Simulation summary

(La, Al) co-substituted perovskite SrTiO<sub>3</sub> (1 La on Sr sites and 1 Al on Ti sites per 4 formula units), (111) epilayer, +2% biaxial strain, most stable atomic arrangement identified, sp. gr. P1; r2SCAN+rVV10 (remark: not checked against measurements; for one orientation of the dopants); mean bond distance around Sr 2.735 Å; minimum first-shell bond length R<sub>min</sub> of Sr 2.591 Å; effective number of nearest neighbors around Sr 11.2; Δr<sub>max</sub>(Sr) from the ideal site 0.08 Å; mean bond distance around La 2.679 Å; minimum first-shell bond length R<sub>min</sub> of La 2.592 Å
periodic (111) heterostructure of alternating SrTiO<sub>3</sub> and SrSnO<sub>3</sub> perovskite layers, periodic 3/1 stack of cation planes, vanishing stress tensor, sp. gr. C2/m; r2SCAN+rVV10 (remark: not checked against measurements); mean bond distance around Sr 2.736 Å; minimum first-shell bond length R<sub>min</sub> of Sr 2.550 Å; effective number of nearest neighbors around Sr 10.9; Δr<sub>max</sub>(Sr) from the ideal site 0.07 Å; mean bond distance around Ti 1.956 Å; minimum first-shell bond length R<sub>min</sub> of Ti 1.937 Å
perovskite SrHfO<sub>3</sub> with 1 Mg substituting for Hf and 1 O vacancy per 8 formula units, most stable of the configurations tested, unstressed, P1 space group; r2SCAN+rVV10 (remark: not checked against measurements); mean bond distance around Sr 2.692 Å; minimum first-shell bond length R<sub>min</sub> of Sr 2.493 Å; effective number of nearest neighbors around Sr 8; Δr<sub>max</sub>(Sr) from the ideal site 0.20 Å; mean bond distance around Hf 2.066 Å; minimum first-shell bond length R<sub>min</sub> of Hf 1.889 Å
RP-structured Sr<sub>3</sub>Zr<sub>2</sub>O<sub>7</sub>, (001) film at +2% biaxial strain, space group Cmc21; r2SCAN+rVV10 (remark: not checked against measurements); mean bond distance around Sr 2.633 Å; minimum first-shell bond length R<sub>min</sub> of Sr 2.415 Å; effective number of nearest neighbors around Sr 6.7; Δr<sub>max</sub>(Sr) from the ideal site 0.23 Å; mean bond distance around Zr 2.110 Å; minimum first-shell bond length R<sub>min</sub> of Zr 2.068 Å
(Y, Al) co-substituted perovskite SrTiO<sub>3</sub> (6 Y on Sr sites and 6 Al on Ti sites per 8 formula units), one quasi-random cell, stress-free, space group Pm; r2SCAN+rVV10 (remark: not checked against measurements); mean bond distance around Sr 2.574 Å; minimum first-shell bond length R<sub>min</sub> of Sr 2.394 Å; effective number of nearest neighbors around Sr 8.8; Δr<sub>max</sub>(Sr) from the ideal site 0.21 Å; mean bond distance around Y 2.401 Å; minimum first-shell bond length R<sub>min</sub> of Y 2.259 Å
perovskite SrTiO3 with 2 Y for Ti and 1 O vacancy in 4 formula units, lowest arrangement found, stress-free, space group Pm; r2SCAN+rVV10 (remark: not checked against measurements); mean bond distance around Sr 2.596 Å; minimum first-shell bond length R<sub>min</sub> of Sr 2.416 Å; effective number of nearest neighbors around Sr 6.2; Δr<sub>max</sub>(Sr) from the ideal site 0.29 Å; mean bond distance around Ti 1.907 Å; minimum first-shell bond length R<sub>min</sub> of Ti 1.886 Å
perovskite SrHfO<sub>3</sub>:Mg,Ta (1 Mg_Hf + 2 Ta_Hf per 8 f.u.), space group P-1, lowest-energy configuration sampled, fully relaxed at zero pressure; r2SCAN+rVV10 (remark: not checked against measurements); mean bond distance around Sr 2.706 Å; minimum first-shell bond length R<sub>min</sub> of Sr 2.484 Å; effective number of nearest neighbors around Sr 8.9; Δr<sub>max</sub>(Sr) from the ideal site 0.23 Å; mean bond distance around Mg 2.084 Å; minimum first-shell bond length R<sub>min</sub> of Mg 2.032 Å
(Na, F) co-substituted perovskite SrTiO<sub>3</sub> (1 Na on Sr sites and 1 F on O sites per 8 formula units), most stable ordering identified (Cm), optimized at zero stress; r2SCAN+rVV10 (remark: not checked against measurements); mean bond distance around Sr 2.717 Å; minimum first-shell bond length R<sub>min</sub> of Sr 2.559 Å; effective number of nearest neighbors around Sr 11.2; Δr<sub>max</sub>(Sr) from the ideal site 0.16 Å; mean bond distance around Na 2.718 Å; minimum first-shell bond length R<sub>min</sub> of Na 2.405 Å
RP-structured Sr<sub>5</sub>Ti<sub>4</sub>O<sub>13</sub>, (001) film at +0.5% biaxial strain, space group Ccc2; r2SCAN+rVV10 (remark: not checked against measurements; its symmetry isn't settled); mean bond distance around Sr 2.719 Å; minimum first-shell bond length R<sub>min</sub> of Sr 2.471 Å; effective number of nearest neighbors around Sr 10.6; Δr<sub>max</sub>(Sr) from the ideal site 0.03 Å; mean bond distance around Ti 1.954 Å; minimum first-shell bond length R<sub>min</sub> of Ti 1.924 Å
a (110) superlattice of perovskite SrTiO3 and BaTiO3, 2 and 2 cation planes in turn, stress-free, space group Pc; r2SCAN+rVV10 (remark: not checked against measurements); mean bond distance around Sr 2.763 Å; minimum first-shell bond length R<sub>min</sub> of Sr 2.691 Å; effective number of nearest neighbors around Sr 11.8; Δr<sub>max</sub>(Sr) from the ideal site 0.11 Å; mean bond distance around Ba 2.813 Å; minimum first-shell bond length R<sub>min</sub> of Ba 2.748 Å
perovskite SrTiO3 with 1 Zr for Ti in 4 formula units, (001) film at -3% biaxial strain, space group P4; r2SCAN+rVV10 (remark: not checked against measurements; for one orientation of the dopants); mean bond distance around Sr 2.690 Å; minimum first-shell bond length R<sub>min</sub> of Sr 2.527 Å; effective number of nearest neighbors around Sr 10.2; Δr<sub>max</sub>(Sr) from the ideal site 0.13 Å; mean bond distance around Zr 2.058 Å; minimum first-shell bond length R<sub>min</sub> of Zr 2.039 Å
SrTiO<sub>3</sub> with the perovskite structure, stress-free, space group Cc; r2SCAN+rVV10 (remark: not checked against measurements; its symmetry isn't settled); mean bond distance around Sr 2.743 Å; minimum first-shell bond length R<sub>min</sub> of Sr 2.633 Å; effective number of nearest neighbors around Sr 11.7; Δr<sub>max</sub>(Sr) from the ideal site 0.04 Å; mean bond distance around Ti 1.949 Å; minimum first-shell bond length R<sub>min</sub> of Ti 1.918 Å
perovskite SrTiO<sub>3</sub> with 2 Ga substituting for Ti and 1 O vacancy per 8 formula units, zero-stress geometry, most favorable configuration found, SG Pmm2; r2SCAN+rVV10 (remark: not checked against measurements; its symmetry isn't settled); mean bond distance around Sr 2.740 Å; minimum first-shell bond length R<sub>min</sub> of Sr 2.648 Å; effective number of nearest neighbors around Sr 11.3; Δr<sub>max</sub>(Sr) from the ideal site 0.06 Å; mean bond distance around Ti 1.950 Å; minimum first-shell bond length R<sub>min</sub> of Ti 1.919 Å
RP-structured Sr<sub>3</sub>Ti<sub>2</sub>O<sub>7</sub>, (001)-oriented film under -0.5% biaxial strain, space group I4/mmm; r2SCAN+rVV10 (remark: not checked against measurements); mean bond distance around Sr 2.685 Å; minimum first-shell bond length R<sub>min</sub> of Sr 2.477 Å; effective number of nearest neighbors around Sr 9.8; Δr<sub>max</sub>(Sr) from the ideal site 0.02 Å; mean bond distance around Ti 1.947 Å; minimum first-shell bond length R<sub>min</sub> of Ti 1.936 Å
RP-structured Sr<sub>2</sub>TiO<sub>4</sub>, I4/mmm film, (001) orientation, epitaxially clamped to LaNiO<sub>3</sub>; r2SCAN+rVV10 (remark: not checked against measurements); mean bond distance around Sr 2.648 Å; minimum first-shell bond length R<sub>min</sub> of Sr 2.482 Å; effective number of nearest neighbors around Sr 8.8; Δr<sub>max</sub>(Sr) from the ideal site 0.05 Å; mean bond distance around Ti 1.930 Å; minimum first-shell bond length R<sub>min</sub> of Ti 1.903 Å
perovskite SrTiO<sub>3</sub> with 2 Y substituting for Ti and 1 O vacancy per 8 formula units, most stable of the configurations tested, unstressed, P1 space group; r2SCAN+rVV10 (remark: not checked against measurements); mean bond distance around Sr 2.691 Å; minimum first-shell bond length R<sub>min</sub> of Sr 2.474 Å; effective number of nearest neighbors around Sr 8.7; Δr<sub>max</sub>(Sr) from the ideal site 0.27 Å; mean bond distance around Ti 1.908 Å; minimum first-shell bond length R<sub>min</sub> of Ti 1.830 Å